PBE0-D3(BJ) predicts that the gas-phase reaction SeMe(SiH3) → SeMe + SiH3 has a Se-Si bond length to the leaving ligand in the reactant of 2.265 Å, a total WMBO to the leaving ligand of 1.02, a relaxed force constant of the dissociating bond of 210 N/m, a total Bader charge of the departing ligand in the reactant complex of 0.60 e and a vertical electronic dissociation energy (unrelaxed fragments) of 325 kJ mol⁻¹.
PBE0-D3(BJ) gives the gas-phase reaction SeH(SiMe3) → SeH + SiMe3 a Se-Si bond length to the leaving ligand in the reactant of 2.299 Å, a total WMBO to the leaving ligand of 0.93, a relaxed force constant of the dissociating bond of 186 N/m, a total Bader charge of the departing ligand in the reactant complex of 0.66 e and a vertical electronic dissociation energy (unrelaxed fragments) of 356 kJ mol⁻¹.